Calculated properties

r2SCAN+SOC gives Al₄Pd₅Y (space group P4/mmm, #123) (+1.5% uniaxial strain along [100]) (remark: doubtful) a density of states N(E) averaged over approximately E_F ± 0.2 eV of 0.370 states/eV per atom. GGA-PBEsol predicts that FePt3Cd2 (space group P4/mmm) has a density of states N(E) averaged over approximately E_F ± 0.2 eV of 0.543 states/eV per atom, a spin polarization near the Fermi level of -44.85 %, an arithmetic mean of the Voigt and Reuss shear moduli of 63.58 GPa, an E_Hill of 170.9 GPa, an elastic stiffness coefficient c11 of 272.9 GPa and an elastic stiffness coefficient c12 of 110.7 GPa. r2SCAN meta-GGA gives PbMgNaCs (space group Ama2, #40) (+0.75% uniaxial strain along [001]) (remark: doubtful: the average over energy may be far from the value at the Fermi level itself, and can even change the other way) a density of states N(E) averaged over approximately E_F ± 0.2 eV of 0.304 states/eV per atom. HSEsol predicts that InMn₄Zr (space group F-43m, #216) (spins tetrahedral) has a density of states N(E) averaged over approximately E_F ± 0.2 eV of 0.502 states/eV per atom and a maximum site-projected spin moment of 3.087 Bohr magnetons. GGA-PBEsol gives Hf3VMoC5 (space group Cm) a density of states N(E) averaged over approximately E_F ± 0.2 eV of 0.317 states/eV per atom. HSE06 hybrid DFT predicts that Au₂Pd₆V (space group C2/m, #12) has a density of states N(E) averaged over approximately E_F ± 0.2 eV of 0.288 states/eV per atom, a spin polarization near the Fermi level of 2.75 % and a maximum site-projected spin moment of 1.955 Bohr magnetons. PBEsol+SOC predicts that NiMn₄Ta₅ (space group P4/mmm, #123) (at 16 GPa) has a density of states N(E) averaged over approximately E_F ± 0.2 eV of 0.582 states/eV per atom. GGA-PBEsol gives MnFe3Co3 (space group Fmm2) (+2.4% uniaxial strain along [010], other dimensions held) a density of states N(E) averaged over approximately E_F ± 0.2 eV of 1.136 states/eV per atom, a spin polarization near the Fermi level of -19.07 %, a maximum site-projected spin moment of 2.618 Bohr magnetons, a strain-induced change in total energy of 6.893 meV/atom and a uniaxial stress (+ tensile, − compressive) of 8.658 GPa. LDA (VWN) predicts that Ru₄Ti₃ (space group I4/mmm, #139) (on the lattice of Ti3Cu4) has a density of states N(E) averaged over approximately E_F ± 0.2 eV of 0.973 states/eV per atom. BLYP gives Mn₄N (space group Pm-3m, #221) (remark: doubtful) a density of states N(E) averaged over approximately E_F ± 0.2 eV of 0.953 states/eV per atom, a spin polarization near the Fermi level of 58.81 % and a maximum site-projected spin moment of 3.162 Bohr magnetons. In the lab, it shows an ordered moment of 0.9 μB (perovskite type, for Mn, Mn(f) site, antiparallel to Mn(e)). DFT-LDA predicts that Ni₅RuMoTa (space group Pmm2, #25) has a density of states N(E) averaged over approximately E_F ± 0.2 eV of 1.170 states/eV per atom. GFN1-xTB (tight binding) gives simple cubic Si (+0.75% biaxial strain in the (001) plane) a density of states N(E) averaged over approximately E_F ± 0.2 eV of 0.640 states/eV per atom, a mean carrier speed at the Fermi energy of 8.053 10⁵ m/s, a strain-induced change in total energy of 1.405 meV/atom and a mean in-plane stress σ_∥ (positive = tensile) of 1.728 GPa. rev-vdW-DF2 predicts that TaBiSe₄ (space group C2/m, #12) (on the lattice of BiTaS4) has a density of states N(E) averaged over approximately E_F ± 0.2 eV of 0.211 states/eV per atom. WC gives HgCu₂GeSeTe₃ (space group Cm, #8) (+2.4% biaxial strain in the (001) plane) a density of states N(E) averaged over approximately E_F ± 0.2 eV of 0.067 states/eV per atom. GGA-PBEsol predicts that ordered Ta₀.₃Nb₀.₇ (space group C2/m, #12) has a density of states N(E) averaged over approximately E_F ± 0.2 eV of 1.407 states/eV per atom. r2SCAN+rVV10 gives VHf₂S₂Se₄ (space group P-3m1, #164) (-0.8% uniaxial strain along [0001]) a density of states N(E) averaged over approximately E_F ± 0.2 eV of 0.244 states/eV per atom, a spin polarization near the Fermi level of 76.72 %, a maximum site-projected spin moment of 1.433 Bohr magnetons, a strain-induced change in total energy of 0.178 meV/atom and a uniaxial stress (+ tensile, − compressive) of -0.287 GPa.